gas-phase reaction MnCp(vtms)(CO)2 → MnCp(vtms)(CO) + CO, vtms: vinyltrimethylsilane by PBE0-D3(BJ) -> Mn-C distance to the leaving ligand in the reactant 1.763 Å, total Wiberg-Mayer bond order to the leaving ligand 1.02, relaxed force constant of the bond that breaks 348 N/m, Bader charge on the leaving ligand in the reactant -0.26 e, electronic dissociation energy to unrelaxed fragments 215 kJ/mol